{"compound": "amorphous SiO₂ with a free OH coverage of 1.4 per nm²", "system": "ligand transfer O* + PF5 → O-PF4* + F*, which hands F to a top Si atom (originally bonded to 4 O), cell area 1.45 nm²", "method": "RPBE//r2SCAN+rVV10", "remark": "not checked against measurements; one patch of a glass that a learned potential made; the site is in a strained three-membered ring; the surface is metastable, as it has a lower form", "adsorption energy of the reactant in the initial state, negative when bound [eV]": 0.31}